First-principles data

* pyrite-type CdSe2 [No. 205], temperature: 300, bands: hse06, doping: 19: Boltzmann transport at a constant relaxation time (r2SCAN's bands fitted to HSE06's, with spin-orbit coupling) thermoelectric power from the band structure alone for 10¹⁹ holes/cm³ at room temperature 331 μV/K, conductivity mass of holes (p = 10¹⁹ cm⁻³, T = 300 K) 0.47 m_e, p-type complexity factor Nv*K* at room temperature and p = 10¹⁹ cm⁻³ 4.6, maximum p-type power factor at room temperature (τ = 10 fs) 13.2 μW/(cm K²), (S²σ)_max for hole doping along the highest-PF axis (CRTA, τ = 10 fs, T = 300 K) 13.2 μW/(cm K²), p-type PF_best/PF_worst at room temperature and the optimal doping for the best axis 1.0
* Heusler Pd2ZrIn: r2SCAN, from the Fermi surface directionally averaged Drude plasma energy 4.42 eV
* La5Si3O13 [No. 176]: r2SCAN0 calculated band gap 1.59 eV
* Ba2IrGa [R3m]: r2SCAN+rVV10 average volume per atom 36.2 Å^3/atom
* Zr2Ni3 [Fdd2]: DFT (r2SCAN) E_f -0.40 eV per atom
* ErZnAsO [No. 129]: hybrid DFT (HSE06) (remark: 4f levels left out) calculated band gap 1.76 eV
* orthorhombic yttrium orthochromite: r2SCAN+U average volume per atom 10.9 Å^3/atom
* GaS2 [No. 2]: hybrid DFT (HSE06) calculated band gap 2.17 eV
* K2NaAlP2 [No. 72], (010) surface: DFT (r2SCAN) surface energy γ 0.19 J/m^2
* barium aluminum oxide (BaAl2O4) [No. 173]: DFT (r2SCAN) calculated band gap 4.72 eV
* Ga4TiO8 [No. 12], temperature: 300: Boltzmann equation in PET-MAD, on a structure that the potential relaxed and DFT didn't proportion of lattice thermal conductivity due to interband phonon tunnelling at room temperature (Boltzmann transport, machine-learned interatomic potential) 7.84 %, four-phonon scattering fraction for heat-carrying phonons at room temperature (BTE, MLIP) 9.7 %, Λ at κ_cum/κL = 0.5 (MLP-based phonon BTE, 300 K) 18.1 nm, aa component of the lattice thermal conductivity tensor at room temperature (phonon Boltzmann equation, ML interatomic potential) 3.70 W/(m K), MLIP-based phonon thermal conductivity in the b direction at room temperature from Boltzmann transport theory 13.52 W/(m K), phonon thermal conductivity along the c axis at room temperature from the BTE with an ML potential 4.70 W/(m K)
* cesium ruthenate(VI) (Cs2RuO4) [No. 62]: DFT (r2SCAN) average volume per atom 22.7 Å^3/atom
* orthorhombic perovskite strontium zirconium trioxide [No. 62]: a photodiode's simulation (drift-diffusion, with HSE06's gap and AMSET on r2SCAN's bands) efficiency-bandwidth product 0.00 GHz, quantum efficiency at a wavelength of 248 nm 0.00 %
* AgZnGaS3 [No. 8]: DFT (r2SCAN) aa component of the lattice thermal conductivity tensor at room temperature (BTE with r2SCAN force constants) 2.68 W/(m K), lattice thermal conductivity along the b axis at room temperature (BTE, r2SCAN) 3.65 W/(m K), c-axis phonon thermal conductivity κph at room temperature (Boltzmann transport equation, r²SCAN meta-GGA) 2.67 W/(m K), mean free path above which phonons carry half of the heat at room temperature (Boltzmann transport, r²SCAN) 86.4 nm, mean κ_lat at room temperature with no phonon–isotope scattering (r2SCAN phonon BTE) 3.10 W/(m K), four-phonon scattering fraction for heat-carrying modes at room temperature from the Boltzmann transport equation with r2SCAN 28.6 %
* Sc4FeAl3 [No. 123]: DFT (r2SCAN) theoretical density 3.54 g/cm³, E_hull (compound itself excluded from the hull) 35 meV per atom, energy of cohesion 4.31 eV per atom, Fermi-level density of states 0.55 per eV per atom
* skutterudite rhodium triphosphide: DFT (r2SCAN) E_f -0.67 eV per atom
* AgMgInSe3 [No. 8]: r2SCAN's bands fitted to HSE06's (with spin-orbit coupling) HSE06+SOC band gap of the bands used 1.21 eV
* Ba2InO [No. 63]: r2SCAN+rVV10 theoretical density 5.86 g/cm³, E_hull (compound itself excluded from the hull) 96 meV per atom, energy of cohesion 4.10 eV per atom, Fermi-level density of states 0.31 per eV per atom
* MAX-phase Ti2GaC: Meep, on r2SCAN WGP extinction ratio at 365 nm 29.1 dB, optical transmission through the wire-grid polarizer (WGP) at 365 nm 65 %
* L12 NbRu3: DFT-PBEsol shear modulus of elasticity 143 GPa, Young's modulus 370 GPa
* ZnAl2Se4 [I-4], (121) surface: r2SCAN+rVV10 surface energy γ 0.76 J/m^2
* SrGa3Ge [I4mm], (103) surface: DFT (r2SCAN) surface energy γ 0.63 J/m^2
* Cu5Sn2Te7 [C2]: r2SCAN+rVV10, for the best-conducting or the mean polarisation (remark: above a zero of ε1 at 0.78 eV that is too damped to count) lowest plasmon excitation energy (polarization-averaged or polarized along the best-conducting direction) 15.54 eV
* Sr4Zr3O10 [No. 42], (010) surface: DFT (r2SCAN) surface energy γ 0.90 J/m^2